a vacuum-separated Hf₀.₅Zr₀.₅O₂ (001) slab containing 6 cation planes and constructed from the non-centrosymmetric orthorhombic structure (space group Pca2_1) (P ∥ c, alternating Hf/Zr planes, 1×2 cell, 1 adsorbed F⁻ (+ face) and 1 O → F (− face) per 53 Å²) was studied in one-shot HSE06 on r2SCAN+rVV10 orbitals and geometries (remark: not checked against measurements; the k-mesh can miss a band edge), where its E_vac − E_CBM at the negative polar face equals 3.28 eV.